Computed values

crystal; space group; theory; remark; result
tavorite-type LiMgSO4F; -; DFT-r2SCAN; -; "hole mass (at 15° from [101]) 6.0 m_e; hole mass (at 10° from b) 8.5 m_e; hole mass (at 20° from a) 39 m_e"
Rb2Tl3InCl6; C2/m; DFT-HSE06; -; "computed least direct gap 3.23 eV; computed band gap with spin-orbit coupling 3.07 eV; computed least direct gap with spin-orbit coupling 3.10 eV"
Ga5CuTe8; C2; r2SCAN + SOC; -; "valence split off energy 0.52 eV; valence spin splitting 0.00 meV; valence spin splitting coefficient α 0.19 eV Å; conduction spin splitting 6 meV; conduction spin splitting coefficient α 0.43 eV Å"
GaPdNd; Pnma; DFT-r2SCAN; -; "mean Bader basin volume (Nd) 20.2 Å³; mean Bader basin volume (Pd) 23.6 Å³; mean Bader basin volume (Ga) 18.8 Å³"
ordered Sn0.5Ge0.5S2; C2/m; r2SCAN+rVV10; -; "gap slope with pressure 7.0 meV/GPa; computed gap slope with log volume -0.19 eV; computed least direct gap slope with log volume 2.94 eV; hydrostatic bulk modulus 26.4 GPa"
Sn5La4Ge2; P2/m; DFT-r2SCAN; -; "shear modulus 31.2 GPa; Young's modulus 80.0 GPa; Poisson ratio 0.28; density 6.84 g/cm³; hydrostatic bulk modulus 60.8 GPa; universal anisotropy index 0.43"
SnPt7Ge2; I4/mmm; DFT-r2SCAN; metallic, and in good metals electrons carry most of the heat; "bulk over shear modulus 3.59; longitudinal sound speed 4.17 km/s; transverse sound speed 1.88 km/s; mean sound speed 2.12 km/s; Debye temperature 248 K; minimum lattice thermal conductivity 0.68 W/(m K)"
Mn3FeP4O16; Cm; DFT-HSE06; -; "sizes of the largest moments within atomic spheres (Fe) 4.03 μB; sizes of the largest moments within atomic spheres (Mn) 3.29 μB"